Calculated properties

[r²SCAN] C3Cr2Hf2 [C2/m]: magnetic moment = 0.00 Bohr magnetons per atom
[r2SCAN+rVV10] Bi3SbSe6 [P21/m]: average volume per atom = 29.2 Å³ per atom
[r²SCAN] Ag2AlBS4 [I-4]: magnetic moment = 0.00 Bohr magnetons per atom
[r²SCAN] KPbPd2 [Pmmn]: rms group velocity of electrons at the Fermi energy = 6.97 10⁵ m/s, plasma frequency along the a axis = 6.12 eV, intraband plasma frequency for b-axis polarisation = 3.93 eV, ωp (E ∥ c) = 1.25 eV